When a short-circuited Cr(001)/BaTiO3(001)/Cr(001) capacitor with a tetragonal P4mm film (17 cation planes thick, ending in BaO, bcc Cr strained to fit the film, started as one domain, polarity named as it started) is calculated with r2SCAN+rVV10 (remark: not checked against measurements; the film split into two opposed domains, so its polarization and field are only means; carriers spilled into the film in r2SCAN+rVV10, so barriers and fields reflect a pinned band edge, not the interface; rough, as the potential in the film isn't linear), the electric displacement field at the center of the film is 5.7 μC/cm².